trigonal ZnSiN$_2$ (P3m1) by GGA-PBE -> m$_h$* (harmonic average over directions) 0.650 m₀
monoclinic ordered BaAl$_2$As$_{0.5}$P$_{1.5}$ (P2$_1$), -0.5% axial strain in the [100] direction by PBE+D4 -> m$_h$* (harmonic average over directions) 0.642 m₀, energy relative to the unstrained structure 0.117 meV/atom, uniaxial tensile stress (negative in compression) -0.311 GPa
monoclinic InSc$_6$YN$_8$ (C2/m), +2.4% axial strain in the [001] direction by GGA-PBE -> m$_h$* (harmonic average over directions) 0.400 m₀, energy relative to the unstrained structure 5.399 meV/atom, uniaxial tensile stress (negative in compression) 5.826 GPa
rhombohedral Al$_4$Ga$_3$As$_7$ (R3m), R3m chemical order, 29% hetero-pairs by GGA-PBE -> m$_h$* (harmonic average over directions) 0.147 m₀
wolframite-type NbScO$_4$, +2% (001) biaxial strain by rSCAN (remark: doubtful) -> m$_h$* (harmonic average over directions) 2.700 m₀
orthorhombic Al$_5$GaAs$_6$ (Pmm2) by PBE+D4 -> m$_h$* (harmonic average over directions) 0.199 m₀
rhombohedral ordered In$_{1.5}$Ga$_{0.5}$S$_3$ (R3), -1.5% (0001) biaxial strain by GGA-PBEsol -> m$_h$* (harmonic average over directions) 0.601 m₀, energy relative to the unstrained structure 5.302 meV/atom, average in-plane stress (tensile positive) -2.554 GPa
monoclinic ZrSSe (C2/m) by r²SCAN+D3(BJ) (remark: doubtful) -> m$_h$* (harmonic average over directions) 0.356 m₀